First-principles data

| compound | symmetry | method | result |
|---|---|---|---|
| NaLi₂N₉ | C2/m, #12 | r²SCAN+D3(BJ) | atomic volume 11.5 A^3/atom |
| CsNaMoCl₆ | P312, #149 | PBEsol+DMFT | highest long-lived on-site d-electron moment in the paramagnetic (PM) phase 1.859 μ_B; maximum equal-time d-shell moment 2.253 μ_B |